When BaCa$_3$(CO$_3$)$_4$ (R32) is calculated with r2SCAN, the powder d is 1.06 pm/V, the largest d with pump and harmonic polarised alike is 1.53 pm/V and the Miller ratio is 0.251 pm/V.